DFT results

Pd [Fm-3m], interstitial He, most stable site, He taken from He gas
functional: RPBE on rescaled r²SCAN geometries
remark: not checked against measurements; run without spin, though r2SCAN would give the crystal moments
E_sol (no ZPE): 3.71 eV
solution energy including r2SCAN zero-point energy: 3.79 eV

an extra Al atom in amorphous As2Se3, charge +3, Fermi level at mid-gap, mean over cells' lowest sites
functional: r2SCAN meta-GGA
remark: not checked against measurements; a learned potential made the glass; the guest binds to a flaw of the glass in some cells
dissolution energy relative to bulk Al: -0.12 eV
solution energy referenced to the isolated Al atom: -3.71 eV

Ga interstitial in a-LaAlO3, charge +2, Fermi level at mid-gap, mean over cells' lowest sites
functional: DD-PBE0 on r²SCAN geometries
remark: not checked against measurements; a learned potential made the glass; the glass settled further in some cells
solution energy referenced to the isolated Ga atom: -2.09 eV

orthorhombic NiSi (nickel monosilicide) [Pnma, #62], Cd incorporated on the Ni sublattice (CdNi), rich limits set by the pure elements or spontaneous vacancies, ignoring other compounds
functional: RPBE on r²SCAN geometries
remark: not checked against measurements
defect formation energy of dissolved Cd, Ni-rich chemical potentials, bulk Cd reference: 3.46 eV
defect formation energy of dissolved Cd, Si-rich chemical potentials, bulk Cd reference: 2.54 eV

orthorhombic RhSi (rhodium silicide) [Pnma, #62], Pd incorporated on the Si sublattice (PdSi)
functional: r2SCAN meta-GGA
remark: not checked against measurements
heat of solution of palladium (references: bulk Pd and bulk Si): 3.04 eV

Ta interstitial in a-SiO2, charge +2, Fermi level at mid-gap, mean over cells' lowest sites
functional: r²SCAN+rVV10 on r²SCAN geometries
remark: not checked against measurements; a learned potential made the glass
dissolution energy relative to bulk Ta: 4.38 eV
solution energy referenced to the isolated Ta atom: -3.93 eV

hexagonal NbB2 (niobium diboride) [P6/mmm, #191], Sb incorporated on the B sublattice (SbB)
functional: PBEsol on r²SCAN geometries
remark: not checked against measurements
heat of solution of antimony (references: bulk Sb and bulk B): 9.50 eV

tetragonal Mo2N (dimolybdenum nitride) [I4_1/amd, #141], Os incorporated on the N sublattice (OsN)
functional: RPBE on r²SCAN geometries
remark: not checked against measurements; the host's order may not be its lowest; the perfect host can distort, which makes this less sure
solution energy of Os relative to bulk Os and N2: 6.03 eV

an extra Ge atom in amorphous Zr2Al2O7, charge +1, Fermi level at mid-gap, mean over cells' lowest sites
functional: r2SCAN meta-GGA
remark: not checked against measurements; a learned potential made the glass; charge or spin leaves the guest in some cells
dissolution energy relative to bulk Ge: 2.36 eV
solution energy referenced to the isolated Ge atom: -1.51 eV

cubic TiN (titanium nitride) [Fm-3m, #225], interstitial In atom (In_i)
functional: PBEsol on r²SCAN geometries
remark: not checked against measurements; it pushes an atom of Ti off its site
dissolution energy of In, referenced to bulk In: 14.58 eV

cubic Al3Sc (scandium trialuminide) [Pm-3m, #221], Y incorporated on the Al sublattice (YAl), rich limits set by the pure elements or spontaneous vacancies, ignoring other compounds
functional: r2SCAN meta-GGA
remark: not checked against measurements
defect formation energy of dissolved Y, Al-rich chemical potentials, bulk Y reference: 1.89 eV
defect formation energy of dissolved Y, Sc-rich chemical potentials, bulk Y reference: 1.23 eV

Ga interstitial in a-W64B20N16, relaxed from the largest voids, mean over sites
functional: r2SCAN meta-GGA
remark: not checked against measurements; a learned potential made the glass; the glass settled further at some sites
dissolution energy relative to bulk Ga: 0.57 eV